DFT (PBEsol) gives a (110) slab of thortveitite-type Mg2As2O7 in C2/m (15.3 Å thick) a mean distance to the nearest neighbour of 1.752 Å, a distance between the film's outermost nuclei of 14.61 Å and a shortest distance between two atoms of 1.674 Å.
DFT (PBEsol) predicts that a (100) film of WMoSi4 (t_film ≈ 8 Å, surface ∥ parent {001}_tet, Ge replacing the outermost Si) has a mean distance to the nearest neighbour of 2.601 Å, a height between the outermost atoms of 6.692 Å and a distance from a replaced site to the nearest atom of the rest of the film of 2.669 Å.
DFT (PBE) gives a (100) slab of matlockite-type BaFCl (6.6 Å thick) a mean distance to the nearest neighbour of 2.761 Å, a distance between the film's outermost nuclei of 4.812 Å and a shortest distance between two atoms of 2.518 Å.
DFT (PBE) gives a (100) film of SiO2 (≈8 Å thick, O → Se substitution at the outermost O sites) a mean distance to the nearest neighbour of 1.881 Å, a height between the outermost atoms of 9.767 Å and a distance from a replaced site to the nearest atom of the rest of the film of 2.387 Å.
PBE+D3(BJ) gives a sheet of W2MoReS8 in Pm (1 layer) a mean distance to the nearest neighbour of 2.404 Å, a height between the outermost atoms of 3.200 Å, a lattice constant a of 3.161 Å and a lattice constant b of 10.88 Å.
DFT (PBE) predicts that a (010) slab of ScAl3N4 in Cm (8.1 Å thick) has a mean distance to the nearest neighbour of 1.880 Å, a distance between the film's outermost nuclei of 6.837 Å and a shortest distance between two atoms of 1.803 Å.
DFT (PBEsol) predicts that a (110) slab of Hg2SSe in Pmc2_1 (7.4 Å thick) has a mean distance to the nearest neighbour of 2.506 Å, a distance between the film's outermost nuclei of 5.546 Å and a shortest distance between two atoms of 2.423 Å.
DFT (PBEsol) gives the (001) surface of C11b NbSi2 in I4/mmm (16.4 Å film) a mean distance to the nearest neighbour of 2.589 Å, a distance between the film's outermost nuclei of 14.44 Å and a shortest distance between two atoms of 2.511 Å.
DFT (PBEsol) gives a (11-20) slab of WC-type WN (8.5 Å thick) a mean distance to the nearest neighbour of 2.122 Å, a distance between the film's outermost nuclei of 6.989 Å and a shortest distance between two atoms of 2.084 Å.
DFT (PBEsol) gives a (010) slab of Cu3AlIn2O6 in C2/m (4.7 Å thick) a mean distance to the nearest neighbour of 1.864 Å, a distance between the film's outermost nuclei of 3.026 Å and a shortest distance between two atoms of 1.796 Å.
rVV10 predicts that a sheet of orthorhombic GeSe (N = 2 layers) has a mean distance to the nearest neighbour of 2.593 Å, a height between the outermost atoms of 8.285 Å and a mean spacing of the layers of 5.655 Å.
rev-vdW-DF2 gives a sheet of NiSO in R3m (1 ML) a mean distance to the nearest neighbour of 2.045 Å, a height between the outermost atoms of 2.146 Å and a lattice constant a of 3.067 Å.
DFT (PBE) predicts that a (001) slab of CoPtNi in P2/m (6.4 Å thick) has a mean distance to the nearest neighbour of 2.530 Å, a distance between the film's outermost nuclei of 4.171 Å and a shortest distance between two atoms of 2.509 Å.
DFT (PBEsol) gives a (100) slab of PbCdS2 in Pmn2_1 (3.9 Å thick) a mean distance to the nearest neighbour of 2.550 Å, a distance between the film's outermost nuclei of 1.882 Å and a shortest distance between two atoms of 2.504 Å.
DFT-LDA gives a (100) slab of HfTiO4 in P-42_1m (4.7 Å thick) a mean distance to the nearest neighbour of 1.846 Å, a distance between the film's outermost nuclei of 4.191 Å and a shortest distance between two atoms of 1.806 Å.
r2SCAN meta-GGA gives a (010) slab of Ge2BiSbTe5 in Cm (6.1 Å thick) a mean distance to the nearest neighbour of 2.769 Å, a distance between the film's outermost nuclei of 3.481 Å and a shortest distance between two atoms of 2.694 Å.